Calculated properties

When thermal ALD of Ir on Ir(111) from IrCl(CO)3, then (CH3)3CNH2 (doses: 10 Pa for 2 s then 100 Pa for 10 s, with 5 s purges) is calculated with a mean-field microkinetic model on r²SCAN+rVV10//rev-vdW-DF2 (worse than guessing on published processes) (remark: this model missed its lab check; the model has no sink for the precursor's carbon, so any that stays limits growth; no growth of Ir, with solid C favoured; that may be false, as this functional puts deposition too far uphill), the net per-cycle Ir growth at 200 °C is 0.012 atoms/nm².